Simulation summary

formula	system	functional	remark	dissociation barrier of adsorbed NH3 (RPBE) [eV]	E_TS for NH3 dissociation in RPBE [eV]	RPBE dissociative adsorption energy of NH3 (adjacent fragments) [eV]
CsCl-type ZnZr	(1 0 0)-oriented surface	RPBE	on the Zr side of (100), next to Zr	0.54	-0.401	-2.55